DFT results

PBEsol on rescaled r2SCAN geometries predicts that cleavage along a (111) plane doped with Pd at Rh sites in cubic Rh (Fm-3m, cubic) (Pd areal density 4.0 nm⁻², i.e. 1 per 4 in-plane primitive cells, uncharged cell, interlayer spacing 2.19 Å at the cut) (remark: not checked against measurements; may be of another magnetic state) has a change in work of separation per Pd solute atom vs. the undoped crystal, without surface relaxation of -0.42 eV, a critical stress σ_c for rigid cleavage, estimated at the r²SCAN peak-stress opening of 35.6 GPa and a relative change in peak traction compared with the pure crystal, estimated at the r2SCAN peak opening of -6.0 %.